According to r²SCAN, Al₆Ir₂NbTa₃ in P3m1, No. 156 has a crystal density of 10.69 g cm⁻³, a nearest-neighbor distance averaged over all atoms of 2.627 Å, a unit-cell parameter a of 5.140 Å, a cell length c of 8.025 Å, an average distance between Ta and its 16 nearest neighbours of 3.002 Å and an average distance between Nb and its 16 nearest neighbours of 3.001 Å.

According to HSE06, a substitutional bismuth impurity at the magnesium site in cubic MgO₂ (1 in 16) has a substitution energy of 5.67 eV.

According to MACE-MPA-0 (machine-learned potential), a W₃Ti₂(0001) slab in R-3m, No. 166 (4.6 Å film) has a specific surface energy of 2.64 J m-2.

At the HSE06 level, a neutral vacant indium site (site 5 of 5) in GaIn₅P₂As₄ in P3m1, No. 156 (48-atom cell) shows a calculated largest energy gap near the Fermi level of 0.204 eV and a calculated gap between the highest occupied and lowest unoccupied levels of 0.000 eV.

At the r²SCAN level, a neutral native nitrogen interstitial in TiZrN in C2/m, No. 12 (36-atom cell, from the pure elements) shows a formation energy E_f of -3.84 eV.

According to HSE06, a substitutional cadmium impurity at the iridium site in IrCa₄O₆ in R-3c, No. 167 (1 in 4) has a calculated largest energy gap near the Fermi level of 1.850 eV, a calculated gap between the highest occupied and lowest unoccupied levels of 0.278 eV, a total magnetization of the cell of 5 Bohr magnetons and a maximum atom-resolved spin moment of 1.202 Bohr magnetons.

According to HSE06, a substitutional titanium impurity at the vanadium site in VNb₂O₆ in P4₂/mnm, No. 136 (1 in 4) (remark: not the ground state) has a near-Fermi-level density of states (DOS, window half-width ≈ 0.4 eV) of 0.116 states/eV per atom, a spin polarization near E_F of 44.35 %, a total magnetization of the cell of 11 Bohr magnetons and a maximum atom-resolved spin moment of 2.263 Bohr magnetons.

According to WC, AlPd₅Pt₂ in Pbam, No. 55 has a near-Fermi-level density of states (DOS, window half-width ≈ 0.4 eV) of 1.057 states/eV per atom.

At the r²SCAN level, a substitutional silicon impurity at the thallium site in TlTe in C2/c, No. 15 (1 in 16) (remark: doubtful) shows a near-Fermi-level density of states (DOS, window half-width ≈ 0.4 eV) of 0.177 states/eV per atom.

At the r²SCAN level, Ga₂Au₂Ba in I4/mmm, No. 139 shows a near-Fermi-level density of states (DOS, window half-width ≈ 0.2 eV) of 0.532 states/eV per atom.

According to HISS+SOC, HfTi11N16 in Pm has a calculated energy band gap of 1.51 eV.

According to rev-vdW-DF2, an ultrathin sheet of NbO₂I in Pnma, No. 62 (2 layers) has an absorptance of the freestanding film at 589 nm of 6.727 % and an absorptance of the freestanding film at 193 nm of 21.52 %.

According to PBEsol, a substitutional phosphorus impurity at the nitrogen site (site 3 of 3) in TiZr₂Hf₃N₆ in P-3m1, No. 164 (1 in 24) has a near-Fermi-level density of states (DOS, window half-width ≈ 0.4 eV) of 0.322 states/eV per atom.

At the r²SCAN level, a neutral tin-on-germanium antisite in Sn₂Ge₃SiN₈ in R3m, No. 160 (28-atom cell) shows an average outward displacement of the defect's nearest neighbors of 0.090 Å and a maximum displacement of a host atom from its unrelaxed position of 0.105 Å.

At the r²SCAN level, In₆NPAs₄ in Pm, No. 6 shows a unit-cell parameter a of 5.817 Å, a lattice parameter b of 4.158 Å and a cell length c of 12.63 Å.

At the LDA level, the (110) surface of W3MoCr2 in P4/mmm (4.3 Å film) shows a calculated energy band gap of 0.00 eV.

At the PBEsol level, a PdCaBN(100) slab in P4/nmm, No. 129 (9.3 Å film) shows an electron affinity (EA) of 2.86 eV.

At the r²SCAN level, the (100) surface of LaRhPdSi2 in I-4m2 (6.2 Å film) shows a specific surface energy of 1.44 J m-2.

According to HSE06, a neutral vacant cadmium site (site 4 of 4) in ZnCd₇S₈ in Imm2, No. 44 (32-atom cell) has a calculated largest energy gap near the Fermi level of 1.168 eV and a calculated gap between the highest occupied and lowest unoccupied levels of 0.000 eV.

At the PET-MAD-S 1.6 (machine-learned potential) level, a CuIr₈(100) slab in I4/mmm, No. 139 (12.1 Å film) shows a specific surface energy of 2.87 J m-2.

At the r2SCAN+SOC level, a neutral gold-on-zinc antisite (site 1 of 3) in Al₃Zn₄AuLa₂ in P-4m2, No. 115 (30-atom cell, from the pure elements) (remark: doubtful: it includes the strain energy of another functional's geometry) shows a formation energy E_f of -0.81 eV.

According to r²SCAN, a neutral La vacancy (next to 5 Ga and 2 Sn) in La4Ga3Sn in Pmm2 (32-atom cell) has an average outward displacement of the defect's nearest neighbors of 0.066 Å and a maximum displacement of a host atom from its unrelaxed position of 0.222 Å.

According to r²SCAN, AgSbH₆ in Fm-3m, No. 225 has a near-Fermi-level density of states (DOS, window half-width ≈ 0.4 eV) of 0.127 states/eV per atom.

According to PET-OMat-S (machine-learned potential), CoMn₅PdFe₂ in Cm, No. 8 has a formation energy from the elements of 0.04 eV/atom.